DFT results

PBE gives InAlO₃ (P6₃/mmc, hexagonal) a shear elastic modulus of 88 GPa and a Young's modulus of elasticity of 227 GPa. r2SCAN+U gives Ag₄Mn₃O₈ (P4₃32, cubic) a volume per atom of 12.3 Å³ per atom.